Simulation summary

crystal & functional & valence offset (film less substrate) [eV] & conduction offset (film less substrate) [eV] \\
\hline
I4/m CsAgO(101) on Fddd Ag2SO4(001) & r2SCAN+rVV10 with HSE06 band edges & 1.37 & 0.939 \\
Fd-3m Lu$_2$Sn$_2$O$_7$(110)/Pm-3m BaSnO$_3$(110) heterojunction & r2SCAN+rVV10 with HSE06 band edges & -0.272 & 1.60 \\
R-3m Sb$_2$Te$_3$(0001)/R-3c Al$_2$O$_3$(0001) heterojunction & r2SCAN+rVV10 with HSE06 band edges & 2.23 & -5.75 \\
I-42d CuGaS$_2$(110)/P-1 In$_4$Sn$_3$O$_{12}$(100) heterojunction, lattice match 2 & r2SCAN+rVV10 with HSE06 band edges & 2.42 & 1.83 \\